{"compound": "Cl diffusion along the Σ7 (321)[-111] symmetric tilt grain boundary in fcc Ir", "method": "RPBE", "remark": "the same calculation in r2SCAN missed its lab check", "ΔE_seg (reference: most stable solute site in bulk Ir, negative = segregation favored) [eV]": -1.97}